DFT results

Task: estimate the transition-state theory on rev-vdW-DF2//r2SCAN+rVV10 result for the reaction HfCl4 → HfCl3* + Cl* at a full inhibitor layer of benzoic acid (bound by PhCOOH → C7H5O2* + ½ H2; 5.4 per nm²), less one molecule per cell, on clean Cu(111) surface (supercell area 1.48 nm², p$_{gas}$ = 10 Pa) (remark: not checked against measurements; from a constrained structure, not a true saddle; the inhibitors move aside, over an unknown barrier; the top may be a constrained point on the way into the layer; with estimated vibrations).
Answer: log10 of the rate constant of the reaction from the adsorbed state in s⁻¹ (250 °C) -0.9

Task: estimate the transition-state theory on rev-vdW-DF2//r2SCAN+rVV10 result for the reaction Hf(NMe2)4 → Hf(NMe2)3* + NMe2* (Hf(NMe2)4 = tetrakis(dimethylamido)hafnium) at a full inhibitor layer of butanal (bound by butanal → C4H7O* + ½ H2; 5.4 per nm²) on clean Pt(111) surface (supercell area 1.67 nm², p$_{gas}$ = 10 Pa) (remark: not checked against measurements; from a constrained structure, not a true saddle; the reference layer relaxed to a lower form; with estimated vibrations).
Answer: log10 of the rate constant of the reaction from the adsorbed state in s⁻¹ (250 °C) -31.9

Task: estimate the transition-state theory on optB88-vdW//r2SCAN+rVV10 result for the reaction HfCl4 → HfCl3* + Cl* at a full inhibitor layer of butyltrihydroxysilane (bound by Si(nBu)(OH)3 + OH* → SiC4H11O3* + H2O; 4.2 per nm²) on amorphous HfO$_2$ with 6.7 OH/nm² (supercell area 1.19 nm², p$_{gas}$ = 10 Pa) (remark: not checked against measurements; a lower path may exist; from a constrained structure, not a true saddle; one patch of a glass that a learned potential made; the reference layer relaxed to a lower form; the top is only an upper limit; the top may be a constrained point on the way into the layer; with estimated vibrations).
Answer: log10 of the rate constant of the reaction from the adsorbed state in s⁻¹ (250 °C) -0.6

Task: estimate the transition-state theory on rev-vdW-DF2//r2SCAN+rVV10 result for the reaction Hf(NMe2)4 → Hf(NMe2)3* + NMe2* (Hf(NMe2)4 = tetrakis(dimethylamido)hafnium) on clean Ir(111) surface (supercell area 1.02 nm², p$_{gas}$ = 10 Pa) (remark: this method missed its lab check on sticking probabilities; crowded by its periodic images; the saddle may be that of another motion; with estimated vibrations).
Answer: log10 of the rate constant of the reaction from the adsorbed state in s⁻¹ (250 °C) 6.7

Task: estimate the transition-state theory on optB88-vdW//r2SCAN+rVV10 result for the reaction Y(MeCp)3 → Y(MeCp)2* + MeCp* (Y(MeCp)3 = tris(methylcyclopentadienyl)yttrium) at a full inhibitor layer of aniline (bound by aniline → C6H6N* + ½ H2; 4.5 per nm²) on bare TiN(100) (1.78 nm² cell, gas at 10 Pa) (remark: not checked against measurements; a surface atom is drawn up, over an unknown barrier; from a constrained structure, not a true saddle; its electronic state is in doubt; with estimated vibrations).
Answer: log10 of the rate constant of the reaction from the adsorbed state in s⁻¹ (250 °C) -39.4

Q: What does transition-state theory on optB88-vdW//r2SCAN+rVV10 give for the reaction HfCl4 → HfCl3* + Cl* at a full inhibitor layer of (dimethylamino)trimethylsilane (bound by SiMe3(NMe2) + H* → SiC3H9* + C2H7N; 2.8 per nm²) on OH-terminated wz-CoO(0001), 5.7 bridge-bonded OH per nm², a model for cobalt's native oxide (supercell area 1.40 nm², p$_{gas}$ = 10 Pa) (remark: not checked against measurements; this method nearly closes the oxide's gap; with estimated vibrations)?
A: The log10 of the rate constant of the reaction from the adsorbed state in s⁻¹ (250 °C) is -3.7.

Task: estimate the transition-state theory on optB88-vdW//r2SCAN+rVV10 result for the reaction Ge-H* + MoO2Cl2 → Ge-(MoO2Cl2·H)* on Si$_{0.5}$Ge$_{0.5}$(100):OH,H with OH on Si and H on Ge in each dimer, alternating sides along the row (supercell area 1.22 nm², p$_{gas}$ = 10 Pa) (remark: r2SCAN+rVV10 missed its lab check on sticking probabilities; a lower, reacted state exists; one random arrangement of the alloy; with estimated vibrations).
Answer: log10 of the rate constant of the reaction from the adsorbed state in s⁻¹ (250 °C) 7.6

Task: estimate the transition-state theory on rev-vdW-DF2//r2SCAN+rVV10 result for the reaction Si(OH)(OtBu)3 → C12H27O4Si* + H* (by O-H scission, and then H2O leaves to the gas; Si(OH)(OtBu)3 = tris(tert-butoxy)(hydroxy)silane) at a full inhibitor layer of (dimethylamino)trimethylsilane (bound by SiMe3(NMe2) + H* → SiC3H9* + C2H7N; 2.8 per nm²) on amorphous SiO$_2$ with 4.1 OH/nm² (supercell area 1.45 nm², p$_{gas}$ = 10 Pa) (remark: not checked against measurements; a higher saddle may lie on the way; an unconfirmed saddle; one patch of a glass that a learned potential made; the slab has a lower form; with estimated vibrations).
Answer: log10 of the rate constant of the reaction from the adsorbed state in s⁻¹ (250 °C) -17.3

Q: What does transition-state theory on optB88-vdW//r2SCAN+rVV10 give for the reaction Ru(EtCp)* + H2 → RuH(EtCp)* + H* (with that H on an atom that held the fragment) on a-Ta$_2$O$_5$ (4.7 OH/nm²) bearing O-Ru(EtCp)* formed by O-H* + Ru(EtCp)(NC4H4) → O-Ru(EtCp)* + C4H4NH (supercell area 1.27 nm², p$_{gas}$ = 10 Pa) (remark: not checked against measurements; one patch of a glass that a learned potential made; the slab has a lower form; with estimated vibrations)?
A: The log10 of the rate constant of the reaction from the adsorbed state in s⁻¹ (250 °C) is 0.5.

Q: What does transition-state theory on optB88-vdW//r2SCAN+rVV10 give for the reaction [C4H9S]* + Ru(EtCp)2 → EtCp* + [C4H9S]Ru(EtCp) (Ru(EtCp)2 = bis(ethylcyclopentadienyl)ruthenium) at a full inhibitor layer of butanethiol (bound by BuSH → C4H9S* + ½ H2; 6.1 per nm²) on bare W(110) (1.48 nm² cell, gas at 10 Pa) (remark: not checked against measurements; an inhibitor lifts off the surface, over an unknown barrier; from a constrained structure, not a true saddle; its electronic state is in doubt; with estimated vibrations)?
A: The log10 of the rate constant of the reaction from the adsorbed state in s⁻¹ (250 °C) is -63.3.

Task: estimate the transition-state theory on optB88-vdW//r2SCAN+rVV10 result for the reaction [C2H5O]* + Ru(tmm)(CO)3 → [C2H5O]Ru(tmm)(CO)2* + CO (Ru(tmm)(CO)3 = tricarbonyl(trimethylenemethane)ruthenium) at a full inhibitor layer of ethanol (bound by EtOH + OH* → C2H5O* + H2O; 3.4 per nm²), less one molecule per cell, on amorphous MoO3 with 4.1 OH per nm² (a model of molybdenum's native oxide) (1.46 nm² cell, gas at 10 Pa) (remark: not checked against measurements; from a constrained structure, not a true saddle; one patch of a glass that a learned potential made; with estimated vibrations).
Answer: log10 of the rate constant of the reaction from the adsorbed state in s⁻¹ (250 °C) -4.0

Task: estimate the transition-state theory on rev-vdW-DF2//r2SCAN+rVV10 result for the reaction Ru(tmm)(CO)3 → C7H5O3Ru* + H* (by C-H scission; Ru(tmm)(CO)3 = tricarbonyl(trimethylenemethane)ruthenium) at a full inhibitor layer of diethyl sulfide (bound by Et2S → C2H5S* + C2H5*; 2.5 per nm²) on clean Ru(0001) surface (supercell area 1.57 nm², p$_{gas}$ = 10 Pa) (remark: not checked against measurements; from a constrained structure, not a true saddle; the inhibitors move aside, over an unknown barrier; the top may be a constrained point on the way into the layer; with estimated vibrations).
Answer: log10 of the rate constant of the reaction from the adsorbed state in s⁻¹ (250 °C) 1.5

Task: estimate the transition-state theory on optB88-vdW//r2SCAN+rVV10 result for the reaction MoO2Cl2 → MoO2Cl* + Cl* at a full inhibitor layer of hexanethiol (bound by HexSH → C6H13S* + ½ H2; 5.9 per nm²), less one molecule per cell, on clean Mo(110) surface (supercell area 1.54 nm², p$_{gas}$ = 10 Pa) (remark: not checked against measurements; from a constrained structure, not a true saddle; the adsorbed precursor is ionized, so this holds only at about one per cell; the inhibitors move aside, over an unknown barrier; the rate leaves out the wait in a deeper state, so may be far too fast; the reference layer relaxed to a lower form; the top may be a constrained point on the way into the layer; with estimated vibrations).
Answer: log10 of the rate constant of the reaction from the adsorbed state in s⁻¹ (400 °C) 7.0

Q: What does transition-state theory on optB88-vdW//r2SCAN+rVV10 give for the reaction Hf(NMe2)4 → Hf(NMe2)3* + NMe2* (Hf(NMe2)4 = tetrakis(dimethylamido)hafnium) at a full inhibitor layer of butylphosphonic acid (bound by BuPO3H2 → PC4H10O3* + ½ H2; 5.4 per nm²), less one molecule per cell, on clean Co(0001) surface (supercell area 1.47 nm², p$_{gas}$ = 10 Pa) (remark: not checked against measurements; a structure isn't fully relaxed; from a constrained structure, not a true saddle; the inhibitors move aside, over an unknown barrier; with estimated vibrations)?
A: The log10 of the rate constant of the reaction from the adsorbed state in s⁻¹ (250 °C) is -42.9.

Task: estimate the transition-state theory on ωB97M-V//r2SCAN+rVV10 result for the reaction O-H* + Hf(NMe2)4 → O-Hf(NMe2)3* + HNMe2 (Hf(NMe2)4 = tetrakis(dimethylamido)hafnium) at a full inhibitor layer of butanethiol (bound by BuSH + OH* → C4H9S* + H2O; 5.8 per nm²), less one molecule per cell, on hydroxylated hexagonal La2O3(0001), with 10.0 OH per nm² (1.20 nm² cell, gas at 10 Pa) (remark: not checked against measurements; from a constrained structure, not a true saddle; the slab has a lower form; the surface has many forms, and lower ones may exist; with estimated vibrations).
Answer: log10 of the rate constant of the reaction from the adsorbed state in s⁻¹ (250 °C) -39.8

Task: estimate the transition-state theory on rev-vdW-DF2//r2SCAN+rVV10 result for the reaction HfCp(NMe2)3 → Hf(NMe2)3* + C5H5* (HfCp(NMe2)3 = (cyclopentadienyl)tris(dimethylamido)hafnium) on pristine NiAl(110) (supercell area 0.92 nm², p$_{gas}$ = 10 Pa) (remark: this method missed its lab check on sticking probabilities; a lower path may exist; crowded by its periodic images; with estimated vibrations).
Answer: log10 of the rate constant of the reaction from the adsorbed state in s⁻¹ (250 °C) -5.0